A Zn atom (bonded to 5 O; 3.78 Å from the defect) at an O vacancy holding two H (charge 0; as two H on metals; the missing O was bonded to 4 In; nearest metals In at 2.1 Å, In at 2.3 Å, In at 2.3 Å, In at 2.5 Å and Zn at 3.5 Å) in low-density amorphous InGaZnO4 (5.53 g/cm³) was studied in LAK on r²SCAN geometries (remark: such values missed their lab check; a learned potential made the glass; the structure isn't a minimum in HSE06; the sign means little, as η is near 1), where its ⁶⁷Zn C_Q equals -6.4 MHz.